Calculations on La₄SbP₂Se in P2/m with r²SCAN+rVV10 yield an elastic stiffness C11 of 124 GPa, an elastic stiffness C12 of 38.1 GPa, an elastic stiffness C13 of 52.2 GPa, an elastic stiffness C22 of 125 GPa, an elastic stiffness C23 of 52.8 GPa and an elastic stiffness C33 of 111 GPa.

With r²SCAN+rVV10, we obtain for C₅H₈N₂O₅ in P1̄ an elastic stiffness C11 of 34.4 GPa, an elastic stiffness C12 of 19.7 GPa, an elastic stiffness C13 of 9.7 GPa, an elastic stiffness C22 of 106 GPa, an elastic stiffness C23 of 9.8 GPa and an elastic stiffness C33 of 24.5 GPa.

With DFT (r2SCAN), we obtain for Ca6FeN5 in P63/mcm an elastic stiffness C11 of 148 GPa, an elastic stiffness C12 of 65.9 GPa, an elastic stiffness C13 of 37.6 GPa, an elastic stiffness C33 of 167 GPa and an elastic stiffness C44 of 26.9 GPa.

Calculations on NpH3CPO5 in P-1 with r²SCAN+rVV10 yield an elastic stiffness C44 of 17.5 GPa, an elastic stiffness C55 of 12.0 GPa, an elastic stiffness C66 of 9.9 GPa, an elastic stiffness C14 of -3.1 GPa, an elastic stiffness C15 of -1.0 GPa and an elastic stiffness C16 of 4.7 GPa.

Calculations on Mn₅Si₃ in Cmmm with DFT (r2SCAN) yield an elastic stiffness C44 of 114 GPa, an elastic stiffness C55 of 112 GPa and an elastic stiffness C66 of 102 GPa.

Calculations on Ca₄Ag₃Ga in Pmm2 with DFT (r2SCAN) yield an elastic stiffness C44 of 20.4 GPa, an elastic stiffness C55 of 15.2 GPa and an elastic stiffness C66 of 26.2 GPa.

With r²SCAN+U, we obtain for ZnV2O4 in I41/a an elastic stiffness C16 of -3.6 GPa.

Calculations on Sr₂YNi₂AlO₇ in Ima2 with r²SCAN+U yield an elastic stiffness C44 of 54.9 GPa, an elastic stiffness C55 of 34.7 GPa and an elastic stiffness C66 of 39.2 GPa.